Formula, Symmetry, Case, Functional, Remark, Result
a-HfO2 with a surface OH coverage of 6.7 per nm², -, "reaction C3H9OSi* + H2O → C3H10OSi + OH* at a full inhibitor layer of hexamethyldisilazane (bound by SiMe3(NHSiMe3) + H* → SiC3H9* + SiC3H11N; 2.5 per nm²), 1.19 nm² periodic slab, gas held at 10 Pa", transition-state theory on rev-vdW-DF2//r2SCAN+rVV10, r2SCAN+rVV10 missed its lab check on layers' densities and losses; one patch of a glass that a learned potential made, "base-10 logarithm of the per-site net rate in s⁻¹ at 150 °C, assuming no competing reactions -0.9; base-10 logarithm of the per-site net rate in s⁻¹ at 250 °C, assuming no competing reactions -0.7; base-10 logarithm of the per-site net rate in s⁻¹ at 350 °C, assuming no competing reactions -0.5; base-10 logarithm of the per-site net rate in s⁻¹ at 450 °C, assuming no competing reactions -0.4"
individual Sn atom on the (111) surface of Ag, -, -, transition-state theory on PBEsol with r2SCAN+rVV10's prefactor, "the same calculation in r2SCAN+rVV10 missed its lab check on barriers; only a scale, as the barrier is under 3 kT", adatom hop rate per path along the easy diffusion direction at 25 °C 8.9e+10 s⁻¹; adatom hop rate per path along the easy diffusion direction at 100 °C 1.5e+11 s⁻¹; adatom hop rate per path along the easy diffusion direction at 250 °C 2.8e+11 s⁻¹; adatom hop rate per path along the easy diffusion direction at 400 °C 3.9e+11 s⁻¹
polar orthorhombic HfO2 (space group Pca2_1) with 12.5% of the cations replaced by La and 6.25% by W, -, "unstressed, a single quasi-random Hf26La4W2O64 supercell, uniform P reversal in which polar and spacer layers trade places", r²SCAN, not checked against measurements; another path to the same state is lower, polarization reversal barrier 33.4 meV per formula unit
aqueous cleavage of the In-O bond of [In(OH)3-OSi(OH)3]⁻ (a cluster model of a silicate of In) by HF with H3O⁺, -, "microsolvated by 3 additional H2O, c(preassociated etchant) = 1 mol/L, entering ligand first adds to the metal center", ωB97M-V/C-PCM//B3LYP-D4, "this method missed its lab check; the metal has fewer neighbors than in many solids, so may react far more easily than its film; the metal may hold too few waters; ωB97M-V's barriers on metals are below measured ones; forms with a further bridge, which can be much lower, were left out", Gibbs energy of activation at 25 °C taken as the largest increase from the reactants or any preceding minimum 41.1 kJ mol⁻¹; log10 of the reaction rate per bond in 1/s from the Eyring equation at 25 °C with the preassociated etchant complex at 1 M 5.6
"orthorhombic Hf0.5Zr0.5O2 MIM structure (W(001) electrodes, O excess of 6.0 atoms/nm²)", -, "O atom (bonded to 1 Al at 1.82 Å, 1 W at 2.13 Å and 1 Zr at 2.18 Å; bonded to the added Al; 2.0 Å into the orthorhombic Hf0.5Zr0.5O2 from the electrode's outer plane that the polarization points towards) at Al on Zr's site (3.1 Å into the orthorhombic Hf0.5Zr0.5O2 from the electrode's outer plane that the polarization points towards) in a stack", LAK ΔSCF on r2SCAN geometries, "atoms' shifts narrowly missed their lab check; one small model of the interface; the stack has a lower, rebuilt form", O 1s binding energy shift with respect to the same atom without the defect -0.13 eV
"beta-Si3N4 (0001) surface, 6.0 NH2/nm² + 6.0 NH/nm²", -, "reaction N-H* + Si2Cl6 → N-SiCl3* + SiHCl3 (first ligand exchange; SiCl3 = trichlorosilyl), in-plane supercell area 1.50 nm²", RPBE//r2SCAN+rVV10, r2SCAN+rVV10 missed its lab check on barriers; a higher saddle may lie on the way, energy of the transition state above the separated reactants 2.18 eV; backward barrier from the adsorbed products 2.19 eV
clean Cu(111), -, "ordered monolayer of the sulfonic acid C18H38O3S (R-SO3H → RSO3* + ½ H2, R = octadecyl), coverage 5.21 molecules nm⁻², 2 per surface cell", r2SCAN+rVV10 on rev-vdW-DF2 geometries, this kind of calculation missed its lab check; such changes were mostly too negative, work function shift ΔΦ on coating -0.59 eV
amorphous In-Ga-Zn oxide (In:Ga:Zn = 3:1:2), -, "O atom (neighbours Zn at 1.99 Å (which has 4 O), In at 2.14 Å (5 O), In at 2.30 Å (5 O), In at 2.39 Å (4 O); 2.97 Å from the defect) at an O vacancy (charge 0; the missing O was bonded to 3 In and 1 Zn; nearest metals Zn at 1.5 Å, In at 2.0 Å, In at 2.4 Å, In at 2.7 Å and In at 3.4 Å)", LAK with a full core hole on r2SCAN geometries, such values missed their lab check; a learned potential made the glass; includes a lasting rearrangement of the glass, shift in the O K-edge absorption threshold with respect to the same atom without the defect -0.21 eV; O K-edge XAS spectral centroid relative to that of the same atom in the absence of the defect -0.30 eV
"TaCl5 adsorbed on bare Si(100), with buckled dimers (p(2×2))", -, "coverage 0.85 per nm², reacted: split into TaCl4 (on Si) and Cl (on Si), 1 Ta-Cl bond opened", rev-vdW-DF2//r2SCAN+rVV10, the same calculation in r2SCAN+rVV10 missed its lab check; other products may be lower, adsorption energy of the reacted state relative to the gas-phase molecule (negative if exothermic) -2.23 eV
tetragonal titanium beryllide, -, r2SCAN-relaxed structure, r2SCAN + Boltzmann transport with a constant relaxation time, this method missed its lab check on Hall coefficients for a constant mean free path; so anisotropic that a polycrystal's value can lie far from the mean, "normal Hall coefficient at 295 K (low field along a, negative for n-type conduction) 1.91 ×10⁻¹⁰ m³/C; low-field ordinary Hall coeff. (295 K, B ∥ c, n-type negative) 6.30 ×10⁻¹⁰ m³/C; directionally averaged low-field Hall coefficient R_0 at T = 295 K 3.37 ×10⁻¹⁰ m³/C"
zinc-blende cadmium sulfide, F-43m, antimony-on-sulfur substitution (SbS), HSE06, -, "nearest-neighbour Sb–Cd distance, charge state 0 2.71 Å; antimony displacement from the lattice site in the 0 charge state 0.02 Å"
gaseous TaCl4(dmp), -, name: tetrachloro(3-dimethylaminopropyl)tantalum, binary-encounter-Bethe (BEB) theory on Hartree-Fock orbitals with an ωB97M-V threshold, not checked against measurements; Hartree-Fock's electronic state may differ from DFT's, Maxwell-averaged electron ionisation rate coefficient ⟨σv⟩ at T_e = 2 eV 4.7e-16 m³/s; Maxwell-averaged electron ionisation rate coefficient ⟨σv⟩ at T_e = 3 eV 4.6e-15 m³/s; Maxwell-averaged electron ionisation rate coefficient ⟨σv⟩ at T_e = 5 eV 3.4e-14 m³/s; Maxwell-averaged electron ionisation rate coefficient ⟨σv⟩ at T_e = 10 eV 2e-13 m³/s
clean Mo(110), -, "reaction PhNMe2 → C8H10N* + H* (by C-H scission; PhNMe2 = N,N-dimethylaniline), in-plane cell area 1.12 nm²", rev-vdW-DF2//r2SCAN+rVV10, r2SCAN+rVV10 missed its lab check on barriers, activation barrier relative to the adsorbed state 0.88 eV; saddle-point energy relative to the isolated reactants -2.34 eV
nickel monoaluminide (NiAl), Pm-3m, "stretched equally in all directions within (111), thickness unconstrained", r²SCAN, -, stored elastic energy when biaxially strained by 0.8% 1.8 meV/atom; stored elastic energy when biaxially strained by 2% 11.2 meV/atom; stored elastic energy when biaxially strained by 4% 42.6 meV/atom; stored elastic energy when biaxially strained by 6% 91.4 meV/atom; stored elastic energy when biaxially strained by 8% 154.6 meV/atom
wurtzite gallium nitride, -, "iron-on-gallium substitution (FeGa), +1 charge state with 4 unpaired e⁻", GGA-PBEsol, "its small supercell probably lowers the symmetry; from a small supercell, whose images affect the defect strongly", distance between Fe and its 3 nearest N neighbours 1.90 Å; Fe–N distance (4th nearest N atom) 1.92 Å
"an As dangling bond (backed by one Al, one Ga and one In) near the interface of Al2O3 on As-terminated In0.5Ga0.5As(001)", -, "1.0 Å into the In0.5Ga0.5As from interface 2, the lower As-terminated (001) face of In0.5Ga0.5As against Al2O3, total charge 0, reaction: As-H + HF → As-F + H2", HSE06, "one path at one site in one model; an end point may not be fully relaxed; more than one step, with one saddle converged; not checked against measurements", activation energy of the reverse reaction 0.12 eV
a 5-layer stack of BN in Ab Ca Ab Ba Ab stacking, -, "sites lettered from the bottom, anions in capitals", r2SCAN+rVV10, not checked against measurements, "V_5 − V_4 (mean electrostatic potential at each layer's atoms, layers numbered from the bottom) -26.1 mV; areal density of electrons transferred upward from layer 4 to layer 5 0.17 ×10¹² cm⁻²"
formation of MoO2 and CO2 from MoO3 and CO by gas-phase O-atom transfer, -, -, r2SCAN-D4//ωB97X-D3(BJ), the same calculation in ωB97M-V missed its lab check on transition metals' reaction enthalpies, 298 K reaction enthalpy 20.3 kJ mol⁻¹
gas-phase reaction NbBr5 + HCl → NbBr4Cl + HBr, -, -, r2SCAN-D4//ωB97X-D3(BJ), the same calculation in ωB97M-V missed its lab check on activation energies, "ΔH‡ (298 K, singlet path, vs. separated reactants) 7.1 kJ mol⁻¹"
clean (100) surface of MgO, -, "Hf atom (bonded to 4 N, and to O of the surface) of intact adsorbed Hf(NMe2)4, surface concentration Γ = 0.71 nm⁻²", HSE06 ΔSCF on r2SCAN+rVV10 geometries, not checked against measurements; less sure for a transition metal in a compound, Hf 4f7/2 CLS (reference: Hf bonded to 4 N in gas-phase TDMAHf) -0.14 eV
an O vacancy in a stack of orthorhombic Hf0.5Zr0.5O2 between TiN(111) electrodes, -, "1.4 Å from the electrode's outer plane at interface 2, at a site bonded to 2 Hf + 3 Ti, 6.3×10¹³ per cm²", LAK, one site in one model, electrons donated by the defect to the electrode (Bader) 0.70
silica (SiO2), P3121, "trigonal α-quartz lattice, stretched along [0001], other strains unconstrained", r²SCAN, -, d(Si–O) of the most stretched bond at tensile strain ε = 0% 1.613 Å; d(Si–O) of the most stretched bond at tensile strain ε = 1% 1.613 Å; d(Si–O) of the most stretched bond at tensile strain ε = 2.5% 1.614 Å; d(Si–O) of the most stretched bond at tensile strain ε = 5% 1.615 Å; d(Si–O) of the most stretched bond at tensile strain ε = 7.5% 1.616 Å; d(Si–O) of the most stretched bond at tensile strain ε = 10% 1.618 Å
ruthenium (Ru), P63/mmc, "unsupported 1.49-nm-thick nanosheet with (0001) faces, made, 7-atomic-layer-thick film", PBEsol + non-self-consistent spin-orbit coupling on rescaled r2SCAN geometries, -, density of states at the Fermi level 1.05 states/(eV atom)
amorphous silicon oxycarbide with 9% C and no H (modelled as Si42C10O64), -, "reaction Si-C + H2O → Si-OH + H-C of one molecule with one Si-C bond, at one 1.98 Å bond picked for a low product, with the attacked Si bonded to 3 O and 1 C, and the leaving C to 4 Si at angles of 108°, 108° and 120° to the bond, before the molecule comes", r2SCAN+rVV10, the glass is a bond-switching model, Bader charge on the attacked Si atom 3.09 e; Bader charge on the leaving C atom -2.77 e